DFT (r2SCAN) run on Ti4Ga3Al (space group Pmm2, No. 25) finished: incompressibility = 125 GPa
DFT (r2SCAN) run on Y2CoCu (space group P4/mmm, No. 123) (remark: not the ground state) finished: incompressibility = 74 GPa
hybrid DFT (HSE06) run on MnAl2PbO6 (space group R3, No. 146) (remark: not the ground state) finished: incompressibility = 177 GPa
hybrid DFT (HSE06) run on rutile NbO2 (space group P42/mnm) finished: incompressibility = 270 GPa; vs lab value: NbO2 (tetragonal, I41/a): bulk modulus = 234.55 GPa (298 K, isothermal, Hill average from single-crystal constants, ultrasonic pulse)
hybrid DFT (HSE06) run on ZrPt6Al (space group P4/mmm) finished: incompressibility = 243 GPa
MACE-MPA-0 (machine-learned potential) run on SiSn (space group P6_3mc, No. 186) finished: incompressibility = 66 GPa
DFT (r2SCAN) run on ScIr2Al (space group Fm-3m) finished: incompressibility = 213 GPa
SevenNet-l3i5+D3(BJ) (machine-learned potential) run on Na2H4InO4Br (space group P4/nmm) finished: incompressibility = 34 GPa
SevenNet-l3i5+D3(BJ) (machine-learned potential) run on C20H10Cl8O4 (space group P-1, No. 2) finished: incompressibility = 10 GPa
MACE-MPA-0 (machine-learned potential) run on FeSi2 (space group C2/m, No. 12) finished: incompressibility = 152 GPa; vs lab value: FeSi2 (Cmce): bulk modulus = 243.5 GPa
PET-OMat-S (machine-learned potential) run on La6In2N (space group Fm-3m, No. 225) finished: incompressibility = 39 GPa
PET-MAD-S 1.6 (machine-learned potential) run on Pb2SeS3 (space group Pma2, No. 28) finished: incompressibility = 50 GPa
rev-vdW-DF2 run on HfNAt (space group Pmmn) finished: incompressibility = 41 GPa
DFT (r2SCAN) run on BaPdZn3 (space group Pm-3m, No. 221) finished: incompressibility = 60 GPa
MACE-MPA-0 (machine-learned potential) run on Ti2TaNbRu2Al10 (space group I4/mmm, No. 139) (remark: doubtful: this method may have relaxed the cell to another structure than the given one) finished: incompressibility = 156 GPa
MACE-MPA-0 (machine-learned potential) run on TiCrPd4 (space group C2/m, No. 12) (remark: not the ground state) finished: incompressibility = 146 GPa